Calculated properties

[HISS] near-interface V_Si at SiO₂/4H-SiC(11̄00), 3.8 Å into the 4H-SiC from interface 2, at a site bonded to 4 C (remark: one site in one model; a metastable level in HSE06; the same calculation in HSE06 missed its lab check): defect level (-1/-2) above E_V of 4H-SiC = 2.87 eV
[rev-vdW-DF2] reaction Al(CH3CH(CH2)CH3)(dmap)* → Al(CH3CH(CH2)CH3)* + dmap* on Al/Cu-terminated θ-CuAl2(101), dmap: 1-dimethylamino-2-propoxide (remark: this method missed its lab check): E_a from the adsorbed reactant = 1.29 eV
[r2SCAN with semicore states] amorphous In-Zn oxide (In:Zn = 2:1), Zn atom (bonded to 4 O at 1.91 to 2.05 Å), defect-free, quenched sample 7 (remark: such values missed their lab check; a learned potential made the glass): ⁶⁷Zn quadrupolar coupling constant C_Q = -14.2 MHz
[HSE06] MgO (Fm-3m), Li on Mg's site next to N on O's site, charge +1, spin 1/2, about C1 symmetry, nucleus: O with 6 Mg at 2.09 to 2.14 Å, 2.79 Å from the atom with the most spin (remark: this charge is never the stable one): ¹⁷O A_iso = -0.93 MHz, anisotropic ¹⁷O hyperfine coupling constant b (A∥ = a + 2b) = -2.42 MHz, ¹⁷O quadrupolar coupling constant C_Q = -0.77 MHz, electric field gradient asymmetry parameter = 0.69, N↑ − N↓ in the atom's Voronoi cell = 0.012 electrons, site-projected net spin of p character (PAW sphere) = 0.010 electrons